First-principles data

With r2SCAN, we obtain for a dilute S solute in A15 Nb3Ge [Pm-3n] (remark: it replaces Ge; with a chemical potential of -1.53 eV for the replaced atom) a heat of solution from its element of -1.31 eV.
With r2SCAN, we obtain for the dilute limit of Sn doping in 211 MAX phase Nb2AlC (remark: it replaces Al; with a chemical potential of -0.49 eV for the replaced atom) a heat of solution from its element of -0.15 eV.
Calculations on a dilute B substitutional on Ge (B_{Ge}) in A15 V3Ge with r2SCAN (remark: with a chemical potential of -1.46 eV for the replaced atom) yield a heat of solution from its element of -0.17 eV.
With r²SCAN+rVV10, we obtain for the dilute limit of W doping in hexagonal SrCuBi [P63/mmc] (remark: it replaces Cu; with a chemical potential of 0.0 eV for the replaced atom) a heat of solution from its element of 4.21 eV.
With r2SCAN, we obtain for the dilute limit of Al doping in tetragonal TmMn12 [I-4m2] (remark: it replaces Mn; with a chemical potential of 0.0 eV for the replaced atom) a heat of solution from its element of -0.62 eV.
Calculations on the dilute limit of La doping in V2AlC MAX phase [P63/mmc] with r2SCAN (remark: it replaces Al; with a chemical potential of -0.67 eV for the replaced atom) yield a heat of solution from its element of 2.97 eV.
With r2SCAN, we obtain for a dilute Si solute in Mn4Al11 [P-1] (remark: it replaces Al; with a chemical potential of -0.1 eV for the replaced atom) a heat of solution from its element of 0.02 eV.
Calculations on the dilute limit of Al doping in D023-ZrGa3 with r2SCAN (remark: it replaces Ga; with a chemical potential of -0.16 eV for the replaced atom) yield a heat of solution from its element of -0.30 eV.
With r2SCAN, we obtain for a dilute Ta solute on Mo's site in Mo2C [Pbcn] (remark: with a chemical potential of -0.08 eV for the replaced atom) a heat of solution from its element of -0.97 eV.
Calculations on a dilute Mg substitutional on Y (MgY) in Y2C electride with r²SCAN+rVV10 (remark: with a chemical potential of -0.33 eV for the replaced atom) yield a heat of solution from its element of 0.65 eV.
Calculations on a dilute Hf solute on Mo's site in Mo2N [I41/amd] with r2SCAN (remark: with a chemical potential of 0.0 eV for the replaced atom) yield a heat of solution from its element of -1.91 eV.
Calculations on a dilute Ta solute in B2 RuAl [Pm-3m] with r2SCAN (remark: it replaces Al; with a chemical potential of -1.42 eV for the replaced atom) yield a heat of solution from its element of -1.98 eV.
With r2SCAN, we obtain for the dilute limit of Nb doping in orthorhombic LaAsS [Pnma] (remark: it replaces La; with a chemical potential of -4.53 eV for the replaced atom) a heat of solution from its element of 0.19 eV.
With r2SCAN, we obtain for the dilute limit of Ba doping in hexagonal TaRu3 [P-6m2] (remark: it replaces Ru; with a chemical potential of 0.0 eV for the replaced atom) a heat of solution from its element of 4.49 eV.
With r2SCAN, we obtain for the dilute limit of Ru doping in D019 Mn3Ge (remark: it replaces Mn; with a chemical potential of -0.05 eV for the replaced atom) a heat of solution from its element of -0.52 eV.
Calculations on the dilute limit of Cu doping in ThCr2Si2-type BaRu2As2 [I4/mmm] with r2SCAN (remark: it replaces Ru; with a chemical potential of -0.48 eV for the replaced atom) yield a heat of solution from its element of 0.38 eV.
With r²SCAN+rVV10, we obtain for a dilute La solute in SrMnBi2 [I4/mmm] (remark: it replaces Sr; with a chemical potential of -2.27 eV for the replaced atom) a heat of solution from its element of -2.63 eV.
Calculations on a dilute Ga solute in TiBi2 [Fddd] with r2SCAN (remark: it replaces Bi; with a chemical potential of 0.0 eV for the replaced atom) yield a heat of solution from its element of -0.05 eV.
Calculations on the dilute limit of Bi doping in MAX-phase Cr2AlC with r2SCAN (remark: it replaces Al; with a chemical potential of -0.51 eV for the replaced atom) yield a heat of solution from its element of 1.93 eV.
With r2SCAN, we obtain for a dilute Se solute in SrNiSn3 [I4mm] (remark: it replaces Sn; with a chemical potential of -0.03 eV for the replaced atom) a heat of solution from its element of -1.15 eV.
Calculations on the dilute limit of Te doping in vasilite (Pd16S7) with r2SCAN (remark: it replaces S; with a chemical potential of -0.89 eV for the replaced atom) yield a heat of solution from its element of -0.42 eV.
With r2SCAN, we obtain for the dilute limit of Te doping in α-Ti3AlC2 (remark: it replaces Al; with a chemical potential of -0.78 eV for the replaced atom) a heat of solution from its element of -1.42 eV.
With r2SCAN, we obtain for a dilute As solute in hcp Ru [P63/mmc] (remark: it replaces Ru) a heat of solution from its element of 0.76 eV, a heat of solution at saturation of 1.43 eV, a change of volume of 1.3 Å³ per solute atom and a strongest binding with a neighbouring vacancy of 0.63 eV.
With r2SCAN, we obtain for a dilute Cr solute in TiCoSi [Pnma] (remark: it replaces Ti; with a chemical potential of -1.33 eV for the replaced atom) a heat of solution from its element of -0.09 eV.